[ωB97M(2) with measured sublimation enthalpies] reaction 1/2 Co2(CO)8(g) + 4 H2O2(g) → Co(s) + 4 CO2(g) + 4 H2O(g) (remark: the same calculation in ωB97M-V missed its lab check): enthalpy of reaction at 298 K = -11.99 eV
[rev-vdW-DF2] β-Si₃N₄(0001) with 6.0 NH₂/nm² and 6.0 NH/nm², band of the Si-N stretch of NH2 bonded to Si (mixed with the Si-N stretch of NH2 bonded to Hf and Si; 2 modes per cell) at the reacting site before the step N-HfCl2(NH2)* + NH3 → N-HfCl(NH2)2* + HCl (earlier: HfCl4 binds at N-H and loses Cl as HCl, then NH3 replaces the grafted group's Cl with NH2, releasing HCl), lateral cell size 1.5 nm² (remark: not checked against measurements; less sure, as it couples to atoms that were held): infrared intensity per cell for polarization perpendicular to the surface = 54 km/mol
[r2SCAN] Co_Al at the Al-terminated θ-CuAl₂(001)/O-terminated α-quartz SiO₂(0001) coincidence interface, solute at its lowest-energy site, one per 1.08 nm², with SiO₂ strained 3.5% and -0.4% to fit a 3:5 surface-cell match at 15° rotation (remark: an idealized interface, with no sites tried inside the SiO2; the partner has distorted): smallest Co-Al spacing around the Co solute = 2.32 Å, smallest Co-Cu spacing around the Co solute = 2.39 Å, magnetic moment of the Co solute (Hirshfeld) = 0.00 μB, Voronoi volume of the Co solute = 13.1 Å3
[r2SCAN+rVV10] diamond(111) with each topmost C atom bonded to one H atom, band of the rock of CH3 bonded to N (mixed with the antisymmetric Hf-N stretch of N bonded to two C and Hf; the 4th highest in wavenumber of 4 such; 3 modes per cell) at the reacting site after the step C-H* + Hf(NMe2)4 → C-Hf(NMe2)3* + HNMe2, lateral cell size 0.9 nm² (remark: not checked against measurements; the product may have lower forms): infrared intensity per cell for polarization perpendicular to the surface = 3.2 km/mol
[RPBE on r2SCAN geometries] Pd2Si (P-62m), Na on Si's site, the lowest of the inequivalent sites (remark: not checked against measurements): solution energy of Na relative to bulk Na and bulk Si = 1.73 eV
[r2SCAN] bulk InSb (F-43m) in which 3.12% of the antimony sites are occupied by carbon (impurity density 4.5×10²⁰ cm⁻³), ordered neutral dopants, r2SCAN+rVV10 lattice parameters of the pristine host, spin-orbit coupling neglected (remark: the same calculation in HSE06 missed its lab check; the doped cell's gap is inverted): computed change in the gap between the host-like VBM and CBM on doping = -0.228 eV
[rev-vdW-DF2] elementary step Ni(CH₂CHCH₂)₂* → Ni(CH₂CHCH₂)(CH₂CHCH)* + H* on NiSi(111) (Ni/Si termination, Cl precoverage 5.2 nm⁻²), simulation cell of 1.16 nm² in the surface plane (remark: this method missed its lab check on clean surfaces' barriers; the barrier may be too high, as the path starts above the reactants' lowest state; the layer rearranges into a higher form than its reference, and a lower one may exist; the search may have missed a lower arrangement of the layer): transition-state energy referenced to the vapour-phase reactant = -0.46 eV
[r2SCAN+rVV10] single Pd adatom on the Nb(110) surface (remark: this method missed its lab check on barriers): lowest hopping diffusion barrier = 0.443 eV
[LAK on r2SCAN geometries] InGaZnO4 (R3m) with La on 6.25% of the Ga sites (7.7×10²⁰ cm⁻³), crystal with Ga and Zn in separate layers, periodic array of neutral dopants, at the undoped r2SCAN lattice, no spin-orbit coupling (remark: not checked against measurements): cell volume times rms matrix element of the dopant potential between conduction states separated by 0.60 Å⁻¹ and lying 1.09 eV from the band edge = 44 eV Å³
[ωB97X-D3(BJ)] the gas-phase silylation Cu(dmap)2 + SiH2Cl2 → Cu(SiHCl2)(dmap) + Hdmap, Hdmap: 1-dimethylamino-2-propanol, dmap: 1-dimethylamino-2-propoxide: transition-state entropy at 298 K and 1 bar (relative to the separated reactants, doublet path, step 1 of 2) = -179.7 J/(mol K), zero-point contribution to the transition-state enthalpy (relative to the separated reactants, doublet path, step 1 of 2) = -3.3 kJ/mol
[HSE06] α-alumina (R3̄c, No. 167), C–Ga complex (C_O–Ga_Al), charge +3, spin 1/2, about C1 symmetry, nucleus: O with 4 Al at 1.85 to 2.01 Å, 2.49 Å from the atom with the most spin: isotropic ¹⁷O HFCC = -17.8 MHz, anisotropic part b of the ¹⁷O hyperfine interaction (A∥ = a_iso + 2b) = -7.28 MHz, eQV_zz/h at the ¹⁷O nucleus = 2.83 MHz, quadrupolar asymmetry parameter ηQ = 0.28, spin density integrated over the atom's Voronoi cell = 0.043 electrons, s-orbital spin population in the atom's PAW sphere = 0.002 electrons
[rev-vdW-DF2] H transfer to the surface (SiHCl₃* → SiCl₃* + H*) on the Si-terminated Mo₃Si(110) slab with a preadsorbed Cl layer of 8.9 atoms nm⁻², simulation cell of 1.35 nm² in the surface plane (remark: this method missed its lab check on clean surfaces' barriers; the layer rearranges into a higher form than its reference, and a lower one may exist; DFT didn't follow the whole path; it binds differently on the clean surface; the clean surface's value is doubtful): coverage-induced shift of the transition-state energy from its clean-surface value, both relative to the gas phase = 2.77 eV